Calculated properties

hydroxylated anatase TiO2(001), with 4.7 terminal OH per nm², reacted F2 (split into 2 × F (on Ti)), coverage 0.78 per nm²
functional: r²SCAN on r²SCAN+rVV10 geometries
remark: the real surface's full reconstruction is left out; other products may be lower
ΔE_vac relative to the adsorbate-free surface: 0.38 eV

the reaction SiH2I2* → SiH2I* + I* on Ni-terminated δ-Ni2Si(100) (axes b < a < c) precovered with 5.7 Cl per nm², 1.05 nm² cell
functional: RPBE//rev-vdW-DF2
remark: an adsorbed state may be short-lived; it may split as it lands
forward activation barrier from the adsorbed reactant: 0.46 eV